First-principles data

harmonic transition-state theory on RPBE//rev-vdW-DF2 predicts that SiBr(ads) + H(ads) → HBr(ads) + Si(ads) on Si-terminated tetragonal MoSi2(112) has a log10 of the backward rate constant in site⁻¹ s⁻¹ at 300 °C and unit coverages of 11.7.
harmonic transition-state theory on RPBE//rev-vdW-DF2 gives the reaction NH3* + F* → NH2* + HF* on Si-terminated IrSi(011) (axes b < a < c) (remark: a lower minimum than the products' lies just after the saddle; no saddle was found on the path) a log10 of the backward rate constant in site⁻¹ s⁻¹ at 300 °C and unit coverages of 10.1.